Computed values

compound & system & theory & remark & log10 of the reverse-reaction rate per second with zero-point vibrational energy correction, 125 °C & log10 of the reverse-reaction rate per second with zero-point vibrational energy correction, 400 °C \\
\hline
near-interface Si dangling bond with three C neighbours at nitrided SiO$_{2}$ on the (0001) and (000-1) faces of 4H-SiC & 0.7 Å into the 4H-SiC from interface 1, the Si face, (0001), of 4H-SiC against nitrided SiO2, total charge 0, reaction: Si-H + HF → Si-F + H2 & HSE06 + transition-state theory with a kT/h prefactor & one path at one site in one model; the products have a lower arrangement; not checked against measurements & -20.0 & -6.3 \\
DB_In (back bonds to 2 P + 1 O) near the Al$_{2}$O$_{3}$/InP interface on the In-terminated (001) face of InP & 0.4 Å into the InP from interface 2, the lower cation-terminated (001) face of InP against Al2O3, total charge 0, reaction: In-H + H′2 → In-H′ + HH′ & RPBE + transition-state theory with a kT/h prefactor & one path at one site in one model; the products have a lower arrangement; not checked against measurements & 8.7 & 10.7 \\
unsaturated bond on a Si atom bonded to three O atoms, close to the interface of SiO$_{2}$ on Si$_{0.75}$Ge$_{0.25}$(110) strained to match Si & 4.3 Å into the amorphous SiO2 from interface 2, total charge 0, reaction: Si-H + HF → Si-F + H2 & r2SCAN+rVV10 + transition-state theory with a kT/h prefactor & one path at one site in one model; the products have a lower arrangement; not checked against measurements & -18.2 & -5.3 \\
oxygen vacancy near the SiO$_{2}$/Ge(001) interface & 0.5 Å into the amorphous SiO2 from interface 1, total charge +1, reaction: Si-H-Ge → Si-Ge + H on a nearby anion & r2SCAN + transition-state theory with a kT/h prefactor & one path at one site in one model; the products have a lower arrangement; not checked against measurements & -7.5 & 1.1 \\
In dangling bond (backed by two As and two O) near the Al$_{2}$O$_{3}$/In-terminated InAs(001) interface & 1.0 Å into the InAs from interface 1, the upper cation-terminated (001) face of InAs against Al2O3, total charge 0, reaction: In• + HF → In-F + H & HSE06 + transition-state theory with a kT/h prefactor & one path at one site in one model; the released atom ends up bonded, not free; an end point may not be fully relaxed; may include a change elsewhere in the stack; a carrier stays in the bands, so the reacting atoms have another charge; not checked against measurements & 9.8 & 11.3 \\